Computed values

Within r2SCAN meta-GGA, Mo₅Ge₃ (I4/mcm) (remark: without LO-TO splitting) is found to have an ω_max(Γ) of 326 cm⁻¹. Ba₃NF₃ (P2₁/m) was studied in r2SCAN meta-GGA (remark: without LO-TO splitting), where its ω_max(Γ) equals 379 cm⁻¹. Within r2SCAN meta-GGA, NaBa3PaO6 (R-3c) (remark: without LO-TO splitting) is found to have an ω_max(Γ) of 651 cm⁻¹. Within r2SCAN meta-GGA, Tm2CuB4O10 (P21/c) (remark: without LO-TO splitting) is found to have an ω_max(Γ) of 1124 cm⁻¹. Within r2SCAN meta-GGA, AuGa (Pnma) (remark: without LO-TO splitting) is found to have an ω_max(Γ) of 198 cm⁻¹. Cs₂Mo₃O₁₀ (C2/c) was studied in r2SCAN meta-GGA (remark: without LO-TO splitting), where its ω_max(Γ) equals 982 cm⁻¹. NbO2F (Cc) was studied in r2SCAN meta-GGA (remark: without LO-TO splitting), where its ω_max(Γ) equals 1001 cm⁻¹. Within r²SCAN+rVV10, ScInSnF6 (P3m1) (remark: without LO-TO splitting) is found to have an ω_max(Γ) of 518 cm⁻¹.